## Mg1 Se2 Zn1 [Pna2_1], Al replacing Zn
HSE06 hybrid DFT results
transition level above valence band (+1/0): 3.08 eV
transition level below conduction band (+1/0): 0.04 eV

## Co1 Fe5 [Cmmm], (010) face, terminated by 2 Fe over FeCo
r2SCAN meta-GGA results
outer atoms move out from slab middle (Fe): -0.02 Å